compound & system & theory & remark & out-of-plane separation Δz between the film's outermost cations and the electrode's terminating plane [Å] & electrode rumpling (first atomic layer) [Å] & QTAIM charge per unit area on the closer half of the electrode [e/nm²] & Bader atomic charge averaged over the film's outermost O atoms [e] & maximum protrusion of film oxygen beyond the film's outermost cations [Å] \\
\hline
Cr(001)/P4mm-PbTiO$_3$(001)/Cr(001) junction in short circuit & 17 cation planes thick, ending in PbO, bcc Cr strained to fit the film, abrupt single-domain model, at the interface that the polarization points toward & r2SCAN+rVV10 & not checked against measurements & 2.27 & 0.62 & 1.93 & -1.25 & -0.03 \\
MFM capacitor of tetragonal (P4mm) BaTiO$_3$ (001) with its VN(001) top and bottom electrodes shorted & 17 cation planes thick, ending in BaO, rock-salt VN strained to fit the film, abrupt single-domain model, at the interface that the polarization points away from & r2SCAN+rVV10 & not checked against measurements & 2.80 & 0.71 & 1.35 & -1.23 & 0.61 \\